First-principles data

1. Li2P2Se6 (C2/m): r2SCAN E_f -0.51 eV per atom
2. monoclinic Ta₂O₅ (C2/m): r2SCAN+rVV10 valence-band separation E_v1 − E_v2 0.00 eV